Calculated properties

[PBEsol + spin-orbit coupling + Boltzmann transport] fluorite-structured AuAl₂(110) with one chlorine adatom in each surface cell, lateral cell area of 153 Å² (remark: the same calculation in r2SCAN missed its lab check on pure metals; the bare face reconstructs in this cell): non-specularity 1 − p of electron scattering (0 if specular) = 0.378, one surface's contribution to (ρ − ρ0)d in a thick film, averaged over all current directions = 7.54 μΩ cm nm, surface-scattering contribution to the resistivity–thickness product per surface, thick-film limit, current along [1-10] = 6.00 μΩ cm nm, surface-scattering contribution to the resistivity–thickness product per surface, thick-film limit, current along [001] = 9.16 μΩ cm nm, diffuse-scattering cross-section of a single defect = 16.4 Å², Δ(ρt) relative to the clean surface, per defect per nm² = 3.26 μΩ cm nm